First-principles data

According to r2SCAN ΔSCF on r2SCAN+rVV10 geometries, a surface Ru atom (bonded to 9 Ru, and to Cl of the adsorbate; 1.2 Å below the adsorbate-free surface's top heavy atom; one of 2 alike) beside intact adsorbed WCl5 on Ru(0001) surface with a 1/4 ML p(2×2) oxygen adlayer in hcp hollow sites (areal coverage of 0.99 per square nanometer) (remark: its lab check passed, but had no case like this) has an EB(Ru 3d5/2) (EF = 0, calibrated to one experimental line) of 279.77 eV, a Ru 3d5/2 relative binding energy (substrate line set to zero) of -0.23 eV, an initial-state part of BE(Ru 3d5/2) − BE(substrate Ru 3d5/2) of -0.31 eV and a final-state term of ΔEB(Ru 3d5/2) relative to the substrate peak of 0.08 eV.
At the r2SCAN ΔSCF on r2SCAN+rVV10 geometries level, a Ru atom (in O4Ru; bonded to 4 O) of reacted RuO4 (turned into CH3O4Ru (with CH3 from the slab, on Si)) on (101) face of alpha-cristobalite (SiO2) bearing 4.9 silicon-bonded CH3 groups per square nanometer (areal coverage of 0.61 per square nanometer) (remark: its lab check passed, but had no case like this; its calibration, in a metal, may not carry over; other products may be lower; less sure, as electrons probably drifted into a level that the hole pulls down; functionals disagree widely; less sure for a transition metal in a compound) shows an EB(Ru 3d5/2) (adsorbate-free surface E_vac = 0, calibrated to one experimental line) of 291.16 eV.